Computed values

Al2AsN in P4/mmm | LDA | DOS near E_F (about ±0.2 eV): 0.172 states/eV per atom | mean carrier speed at the Fermi energy: 3.767 10⁵ m/s
Ti3WSi4 in Pm, #6, +1% strain applied along the [100] axis | PBEsol | DOS near E_F (about ±0.2 eV): 0.559 states/eV per atom | ΔE vs. the undeformed cell: 1.208 meV atom⁻¹ | uniaxial stress (tension positive): 2.798 GPa
Nb3Ta2C2N3 in Amm2, #38, biaxially strained by +1% in the (001) plane | r2SCAN | DOS near E_F (about ±0.2 eV): 0.488 states/eV per atom | ΔE vs. the undeformed cell: 4.685 meV atom⁻¹ | mean in-plane stress σ_∥ (positive = tensile): 6.926 GPa
Mo3W2Nb in C2/m, #12, biaxially strained by +0.8% in the (001) plane | LDA | DOS near E_F (about ±0.2 eV): 0.488 states/eV per atom | ΔE vs. the undeformed cell: 2.744 meV atom⁻¹ | mean in-plane stress σ_∥ (positive = tensile): 4.000 GPa
WTaS2Se2 in P-6m2, #187, pressure: 2 GPa | PBE | DOS near E_F (about ±0.2 eV): 0.463 states/eV per atom
Pb2GeSi5 in Cm, #8, ε = -3% along [010], all other strain components zero | PBEsol | DOS near E_F (about ±0.2 eV): 0.086 states/eV per atom | ΔE vs. the undeformed cell: 7.617 meV atom⁻¹ | uniaxial stress (tension positive): -3.328 GPa
YHg in Pm-3m | PBEsol | DOS near E_F (about ±0.2 eV): 1.067 states/eV per atom | mean carrier speed at the Fermi energy: 3.502 10⁵ m/s | isotropic shear modulus μ (Hill approximation): 28.46 GPa | Hill Young's modulus E_H: 75.71 GPa | C11: 97.32 GPa | C12: 62.71 GPa
TiHfSi4 in F222, #22 | optB88-vdW | DOS near E_F (about ±0.2 eV): 0.343 states/eV per atom
SrGeN2 in P4/nmm, #129 | PBEsol (remark: doubtful) | DOS near E_F (about ±0.2 eV): 0.168 states/eV per atom
HfTaS2Te2, sheet, +0.5% biaxial strain in its plane | PBEsol+SOC | DOS near E_F (about ±0.2 eV): 0.520 states/eV per atom
SnSiSb2 in P4/mmm, #123 | rSCAN | DOS near E_F (about ±0.2 eV): 0.537 states/eV per atom
Cd2SrCO in P3m1, #156 | PBEsol | DOS near E_F (about ±0.2 eV): 0.189 states/eV per atom
TiLaO2Te in P4/mmm, #123 | SCAN | DOS near E_F (about ±0.2 eV): 0.419 states/eV per atom
Zr3HfSi4 in Pm, #6 | LAK | DOS near E_F (about ±0.2 eV): 0.220 states/eV per atom
Hf3Zr2N5 in Immm, +2% biaxial strain in the (100) plane, other dimensions held | PBE | DOS near E_F (about ±0.2 eV): 0.323 states/eV per atom | ΔE vs. the undeformed cell: 16.92 meV atom⁻¹ | mean in-plane stress σ_∥ (positive = tensile): 11.20 GPa
NbTiSi4 in F222, #22, +1.6% strain applied along the [100] axis | r2SCAN | DOS near E_F (about ±0.2 eV): 0.233 states/eV per atom